## Ni5O8 (C2/m, No. 12)
r²SCAN+U results
largest atomic moment: 1.62 μB
magnetisation: 0.00 T
lead of parallel spins over the best other order: -14 meV per magnetic atom

## Ti7O9N2 (C2/m, No. 12)
DFT (r2SCAN) results
largest atomic moment: 0.48 μB
magnetisation: 0.00 T
size of the spin polarisation at Fermi level: 0.00 %
lead of parallel spins over the best other order: -24 meV per magnetic atom

## Ca4AuTe3 (Pm-3m)
DFT (r2SCAN) results
largest atomic moment: 0.08 μB
magnetisation: 0.04 T
size of the spin polarisation at Fermi level: 60 %

## Ni11O12 (C2/m)
r²SCAN+U results
remark: the magnetic order is undecided
largest atomic moment: 1.66 μB
magnetisation: 0.11 T
size of the spin polarisation at Fermi level: 100 %
lead of parallel spins over the best other order: -65 meV per magnetic atom

## CaMnSiS4 (Pmn21)
DFT (r2SCAN) results
largest atomic moment: 4.17 μB
magnetisation: 0.00 T
lead of parallel spins over the best other order: -6.2 meV per magnetic atom

## vanadium difluoride (VF2) (Pa-3, No. 205)
DFT (r2SCAN) results
largest atomic moment: 2.28 μB
magnetisation: 0.00 T
lead of parallel spins over the best other order: -1 meV per magnetic atom

## vanadium digermanide (VGe2) (P6222, No. 180)
DFT (r2SCAN) results
largest atomic moment: 0.43 μB
magnetisation: 0.11 T
size of the spin polarisation at Fermi level: 34 %
lead of parallel spins over the best other order: 7 meV per magnetic atom

## Y3Al3V2O12 (Ia-3d, No. 230)
DFT (r2SCAN) results
remark: the magnetic order is undecided
largest atomic moment: 1.54 μB
magnetisation: 0.21 T

## MnFe3O4 (P-1, No. 2)
r²SCAN+U results
largest atomic moment: 4.19 μB
magnetisation: 0.14 T
lead of parallel spins over the best other order: -36 meV per magnetic atom

## LiMnIr6 (Fm-3m, No. 225)
DFT (r2SCAN) results
largest atomic moment: 3.16 μB
magnetisation: 0.00 T
size of the spin polarisation at Fermi level: 0.00 %
lead of parallel spins over the best other order: -65 meV per magnetic atom

## Mg4NiO5 (R-3m, No. 166)
r²SCAN+U results
remark: the magnetic order is undecided
largest atomic moment: 1.69 μB
magnetisation: 0.25 T
lead of parallel spins over the best other order: 0.0 meV per magnetic atom

## CaCo6O12 (P-1, No. 2)
r²SCAN+U results
largest atomic moment: 1.03 μB
magnetisation: 0.00 T
lead of parallel spins over the best other order: -17 meV per magnetic atom

## Sr6Mg23In (Fm-3m, No. 225)
DFT (r2SCAN) results
largest atomic moment: 0.41 μB
magnetisation: 0.02 T
size of the spin polarisation at Fermi level: 12 %

## K3Ni2SbO6 (P63/mcm, No. 193)
r²SCAN+U results
largest atomic moment: 1.71 μB
magnetisation: 0.00 T
lead of parallel spins over the best other order: -1 meV per magnetic atom

## iron dioxide (FeO2) (I41/amd, No. 141)
DFT (r2SCAN) results
largest atomic moment: 2.88 μB
magnetisation: 0.00 T
size of the spin polarisation at Fermi level: 0.00 %
lead of parallel spins over the best other order: -20 meV per magnetic atom

## trivanadium heptaoxide (V3O7) (R3m, No. 160)
r²SCAN+U results
remark: the magnetic order is undecided
largest atomic moment: 0.63 μB
magnetisation: 0.03 T
lead of parallel spins over the best other order: 0.0 meV per magnetic atom